DFT results

| compound | symmetry | method | single-crystal elastic constant C33 [GPa] | single-crystal elastic constant C44 [GPa] | Poisson's ratio νH in the Hill approximation | vL (polycrystal) [km s⁻¹] | polycrystalline transverse sound velocity [km s⁻¹] | Debye temperature from elastic wave velocities [K] |
|---|---|---|---|---|---|---|---|---|
| hexagonal Ti6BP2 | P-62m, #189 | PBEsol | 284.8 | 130.9 | 0.221 | 8.281 | 4.957 | 683.8 |